First-principles data

[GGA-PBEsol] wurtzite Al0.83Sc0.17N alloyed with La at 16.7% of the cation sites, cell and ions relaxed to zero stress, single Al32Sc8La8N48 SQS cell (remark: the same calculation in r2SCAN+rVV10 missed its lab check): kt² = 13.4 %
[HSE] wurtzite GaN alloyed with Er at 25% of the cation sites, cell and ions relaxed to zero stress, single Ga36Er12N48 SQS cell (remark: not checked against measurements): kt² = 7.6 %
[GGA-PBEsol] Mg-doped wurtzite ZnO with Mg on 25% of cation sites, filling adjacent (0001) planes one after another, σ = 0, Zn36Mg12O48 supercell (remark: not checked against measurements): kt² = 10.4 %
[r2SCAN+rVV10] Sr/Si co-substituted wurtzite AlN with cation-site fractions of 12.5% Sr and 12.5% Si, cell and ions relaxed to zero stress, single Al36Sr6Si6N48 SQS cell (remark: this method missed its lab check): kt² = 3.7 %